DFT results

We ran HSE06 on r²SCAN+rVV10 geometries on a free-standing (011) slab of polar orthorhombic (Pca21) HfO2 with 8 cation layers (polar axis c, at -3% biaxial strain, bare) (remark: not checked against measurements; it may have no barrier to the lower form; only metastable; the k-mesh can miss a band edge) and found that its IE (positive polar face) is 5.49 eV, its IP (P⁻ surface) is 7.16 eV, its electron affinity of the positive polar surface is 2.63 eV, its electron affinity (EA) on the face with negative polarisation charge is 4.30 eV and its calculated band gap (counting any surface states) is 2.86 eV. When a freestanding (110)-oriented rutile TiO2 (P42/mnm) film 4 cation layers thick (2×1 cell, with 4 H2O taken up on each face per 38 Å² cell) is calculated with one-shot HSE06 on r²SCAN+rVV10 orbitals and geometries (remark: this method missed its lab check; some molecules are loosely bound and turn easily; sensitive to the arrangement of H; the k-mesh can miss a band edge), the ionization energy from the bulk VBM averaged over both surfaces is 7.12 eV. We ran one-shot HSE06 on r²SCAN+rVV10 orbitals and geometries on a slab model of the monoclinic ZrO2 (010) surface (P21/c, free-standing, 6 cation layers) (with 1 HF taken up on each face per 27 Å² cell) (remark: this method missed its lab check; sensitive to the arrangement of H; the k-mesh can miss a band edge) and found that its ionization energy from the bulk VBM averaged over both surfaces is 8.57 eV. When a free-standing (-111) film of 3 cation layers cut from monoclinic (P21/c) Hf0.5Zr0.5O2 (Hf and Zr in alternate planes, with 4 H2O taken up on each face per 44 Å² cell) is calculated with HSE06 on r²SCAN+rVV10 geometries (remark: this method missed its lab check; some molecules are loosely bound and turn easily; sensitive to the arrangement of H; the k-mesh can miss a band edge), the ionization energy from the bulk VBM averaged over both surfaces is 6.27 eV.